crystal, space group, case, method, result
tetragonal GaIn2Te2S, No. 99, -, vdW-DF-C09, volume 28.6 Å^3/atom
orthorhombic Zr2B3, No. 63, -, vdW-DF3-opt1, DOS near EF (about ±0.2 eV) 0.394 states/eV per atom
trigonal RuPdF6, No. 149, -, DFT (PBEsol), volume 12.5 Å^3/atom
trigonal VHfSe2Te2, No. 164, -, rev-vdW-DF2, formation enthalpy -0.68 eV/atom
monoclinic WTiO4, No. 12, -, DFT-LDA, computed energy band gap 0.00 eV
hexagonal In9Ir2Ca, No. 191, keeping the BaIr2In9 lattice, vdW-DF-cx, computed energy band gap 0.00 eV
Ca3SiO, Pnma, -, HSE06 hybrid DFT, first-shell Si bond distance (max.) 3.570 angstrom
AlPb2TaO6, I4/m, at 6 GPa, PET-OMAD-S (machine-learned potential), volume 11.6 Å^3/atom